DFT results

single W adatom on 3% biaxially tensile-strained Mo(110) by r2SCAN+rVV10 -> d(ad–Mo), shortest, most stable site 2.41 Å, perpendicular height over the clean surface's highest atom, in the most favorable site 1.74 Å, Bader charge in the most favourable adsorption site -0.24 e, magnitude of the Hirshfeld atomic spin population N↑ − N↓ of the adatom at the minimum-energy site 0.00 Bohr magnetons
amorphous In-Zn-O with In:Zn = 1:1, O atom (bonded to 4 In; 3.07 Å from the defect) at interstitial H (charge -1; as a hydroxyl; nearest metals In at 2.3 Å, In at 2.7 Å, Zn at 2.8 Å, In at 2.8 Å and Zn at 3.0 Å) by r2SCAN meta-GGA (remark: not checked against measurements; a learned potential made the glass; it may ionize in a larger cell; metals trap two of the electrons, and in HSE06 such forms are almost never as stable as charge +1; includes a lasting rearrangement of the glass; without the cell's charged background, about 0.2 eV higher per unit of positive charge; with the core hole its sign may differ) -> ΔE$_B$(O 1s, initial state) with respect to the pristine-film O average -0.06 eV, initial-state oxygen 1s core-electron binding energy minus that of the same atom without the defect 0.01 eV
zinc-blende SiGe, O$_{\mathrm{i}}$, ordered alloy, lowest-energy configuration for each charge state by HSE06 hybrid DFT (remark: not checked against measurements) -> formation energy relative to the unstrained crystal at -1.5% hydrostatic volume strain, defect charge 0 106 meV, formation energy relative to the unstrained crystal at +1.5% hydrostatic volume strain, defect charge 0 -104 meV, strain-induced change in formation energy of the defect in charge state 0, most favourable orientation, (001) biaxial strain of -2% 173 meV, strain-induced change in formation energy of the defect in charge state 0, most favourable orientation, (001) biaxial strain of +2% -186 meV, formation enthalpy change of the defect in charge state 0 with uniaxial loading along [110] to -1% strain, preferred orientation -4 meV, formation enthalpy change of the defect in charge state 0 with uniaxial loading along [110] to +1% strain, preferred orientation -93 meV
the gas-phase ion-pair formation e⁻ + GaMe2(SH) → GaMe2⁺ + SH⁻ + e⁻ by r2SCAN-D4//ωB97X-D3(BJ) (remark: not checked against measurements) -> thermodynamic threshold energy at 0 K 7.54 eV
amorphous Al2O3 on amorphous InGaZnO4, Al atom (bonded to 3 O at 1.74 to 1.80 Å and 1 N at 1.78 Å; bonded to the added N; 0.5 Å into the amorphous Al2O3 from the interface) at an O vacancy with added N (charge -1; 0.1 Å into the amorphous InGaZnO4 from the interface) in a stack by HSE06 hybrid DFT (remark: one small model of the interface; includes a wider rearrangement of the stack) -> q$_{IAO}$(Al) in the ground state 1.23 e
gaseous Cr(PF3)3 by PBE0-D3(BJ) (remark: a ground state's spin is unsure) -> energy of the singlet relative to the quintet 34.5 kJ/mol, E(S=1) − E(S=2) 64.3 kJ/mol
SiO$_2$ (amorphous, 4.1 surface OH per nm²), N atom (in C8H25N4Sn; bonded to 2 C and Sn; one of 2 alike) of reacted Sn(NMe2)4 (turned into C8H25N4Sn (with H from the slab, on O)), θ = 0.69 nm⁻² by r2SCAN ΔSCF on r2SCAN+rVV10 geometries (remark: its lab check passed, but had no case like this; one small patch, and a learned potential made the glass; the surface is metastable, as it has a lower form; other products may be lower) -> binding energy E$_b$ of the nitrogen 1s level with respect to the vacuum level of the surface without adsorbates (calibrated to one measured line) 403.22 eV
RhSi (P21/c), r2SCAN structure, axes a < b < c by DFT (PBEsol) -> Fermi velocity averaged over the Fermi surface 3.79 ×10⁵ m/s
clean W(110) surface, reaction Mo(cht)(CO)3 → Mo(cht)(CO)3* (between the inhibitors; Mo(cht)(CO)3 = tricarbonyl(cycloheptatriene)molybdenum) at a full inhibitor layer of 3-hexyne (bound by hexyne → C6H9* + ½ H2; 3.4 per nm²), less one molecule per cell,, 1.48 nm² supercell, gas pressure 10 Pa by transition-state theory on rev-vdW-DF2//r2SCAN+rVV10 (remark: not checked against measurements; from a constrained structure, not a true saddle; the top may be a constrained point on the way into the layer; with estimated vibrations) -> log10 of the net rate per site in s⁻¹ at 150 °C, for this reaction in the absence of competing ones -2.3, log10 of the net rate per site in s⁻¹ at 250 °C, for this reaction in the absence of competing ones -2.8, log10 of the net rate per site in s⁻¹ at 350 °C, for this reaction in the absence of competing ones -3.1
rutile SnO2 (P42/mnm), Li on Sn's site by DD-RSH-CAM -> E$_{ZPL}$ (hole capture, initial charge -2) 2.79 eV, reorganization energy for hole capture by the q = -2 defect 1.30 eV, mean phonon energy ħω for hole capture at q = -2 55 meV, HR factor S, lower limit (h⁺ capture, charge state -2) 23.5, classical barrier height E$_b$ for nonradiative h⁺ capture at q = -2 0.43 eV, PL band maximum ħω_max for radiative capture of a VBM hole in charge state -2 1.50 eV
the gas-phase reaction HfCp2(NH2)2 → HfCp2(NH2) + NH2 by a collision-limit estimate on r2SCAN-D4//PBE0-D3(BJ) (remark: not checked against measurements) -> upper bound on log10(k∞/s⁻¹) at 200 °C -19.6, upper bound on log10(k∞/s⁻¹) at 300 °C -13.1, upper bound on log10(k∞/s⁻¹) at 400 °C -8.6
the aqueous cleavage of the Si-N bond of SiF2-NH in the ring SiF2NH(SiH2NH)2 (a cluster model of silicon nitride) by acid hydrolysis with H3O⁺, 3 further explicit waters, etchant at 1 mol/L, associative path by r2SCAN-D4/SMD//B3LYP-D4 (remark: this method missed its lab check; ωB97M-V's Si-N barriers are far below those from measured etch rates) -> largest free energy barrier at 25 °C measured from the reactants or any preceding minimum 64.4 kJ/mol, log₁₀(k$_{TST}$/s⁻¹) per bond (25 °C, [etchant] = 1 M) 1.5
HfO$_2$:Ti (25 cat%) in the monoclinic P21/c phase, stress-free, Hf$_{24}$Ti$_8$O$_{64}$ SQS supercell, one configuration by DFT-LDA -> orientationally averaged static dielectric constant, clamped cell 21.4, lowest principal clamped static permittivity ε^S 16.3, intermediate principal static dielectric constant at constant strain 22.4, maximum principal static dielectric constant, strain-clamped 25.4
amorphous InGaZnO4, Ga atom (bonded to 4 O; 3.99 Å from the defect) (the lower in coupling of 2 such) at an O vacancy (charge 0; the missing O was bonded to 1 In, 1 Ga and 2 Zn; nearest metals Ga at 1.8 Å, In at 2.3 Å, Zn at 2.5 Å, Zn at 2.5 Å and Zn at 3.2 Å) by HSE06 on r2SCAN geometries (remark: such values missed their lab check; a learned potential made the glass) -> C_Q (e²qQ/h) of ⁷¹Ga 8.3 MHz
the gas-phase dissociation PtOF2⁺ → PtF2⁺ + O by ωB97M-V//ωB97X-D3(BJ) (remark: not checked against measurements) -> dissociation energy at 0 K 2.62 eV
bare β-Ga2O3(010), ligand transfer O* + NbF5 → O-NbF4* + F*, which hands F to a top Ga atom (originally bonded to 3 O), 1.37 nm² cell by RPBE//r2SCAN+rVV10 (remark: not checked against measurements; other bonds change too; the surface is metastable, as it has a lower form) -> product energy relative to the isolated reactants, at the most favourable site found -3.01 eV
lanthanum-doped GaN, hexagonal BN-like polymorph with planarity enforced, 16.7% cation-site doping, -3% biaxial strain relative to the wurtzite phase's (0001) plane, one Ga$_{40}$La$_8$N$_{48}$ SQS cell by DFT-LDA (remark: not checked against measurements) -> energy difference from the wurtzite film, E − E$_{film}$(wurtzite) 438.4 meV per formula unit
CsGa$_7$ (R$\bar{3}$m), r²SCAN geometry by r2SCAN + SOC + Boltzmann transport with a constant mean free path (remark: the same calculation in r2SCAN missed its lab check; so anisotropic that a polycrystal's value can lie far from the mean) -> effective carrier density derived from the magnitude of the averaged Hall coefficient at 295 K 0.112 ×10²² cm⁻³, Hall mobility μ$_H$ at 295 K per nanometer of mean free path 11.3 cm²/Vs
a-HfO$_2$ with an OH site density of 6.7 sites/nm², reaction [C5H7O2]* + Hf(NMe2)4 → NMe2* + [C5H7O2]Hf(NMe2)3* (Hf(NMe2)4 = tetrakis(dimethylamido)hafnium) at a full inhibitor layer of acetylacetone (enol) (bound by Hacac + OH* → C5H7O2* + H2O; 3.3 per nm²), less one molecule per cell,, 1.19 nm² supercell by HSE06-D3(BJ)//r2SCAN+rVV10 (remark: not checked against measurements; from a constrained structure, not a true saddle; one patch of a glass that a learned potential made; the constraint may raise the top) -> E$_{TS}$ − E(separated reactants) 1.22 eV, activation barrier from the adsorbed state 2.04 eV
the gas-phase reaction NbF5(AsH3) → NbF5 + AsH3 by ωB97M-V//PBE0-D3(BJ) (remark: not checked against measurements) -> reaction enthalpy for bond cleavage at 298 K 35.0 kJ/mol, ΔG (298 K, 1 bar) -8 kJ/mol, ΔG (500 K, 1 bar) -39 kJ/mol, ΔG (700 K, 1 bar) -69 kJ/mol
sinoite (disilicon dinitride oxide), V$_{\mathrm{Si}}$, N↑ − N↓ equivalent to 1 μB at q = -1 and 0 μB at q = -2, higher-lying local minimum at q = -2 by r2SCAN meta-GGA (remark: one charge is never the lowest (negative U); this method missed its lab check) -> ε(-1/-2) − E$_v$ 1.88 eV, E$_c$ − ε(-1/-2) 3.75 eV
zincblende GaN with 41.7% Y cation substitution, stress-free, Ga$_{28}$Y$_{20}$N$_{48}$ SQS supercell, one configuration by DFT-LDA (remark: not checked against measurements) -> a-axis length 4.751 Å
wurtzite-type GaN with boron substituted on 12.5% of the cation sites, stress-free, Ga$_{42}$B$_6$N$_{48}$ SQS supercell, one configuration by DFT-LDA (remark: not checked against measurements) -> longitudinal sound velocity v$_{33}$^D 8.40 km s⁻¹
bare bixbyite-type Y$_2$O$_3$(111), reaction Y* + WCl6(g) → [1 W in Y's place, with 3 Cl adsorbed]* + YCl3(g) at a top Y atom (originally bonded to 5 O), 1.94 nm² surface cell by ωB97M-V//r2SCAN+rVV10 (remark: not checked against measurements) -> ΔE$_{conv}$ -8.15 eV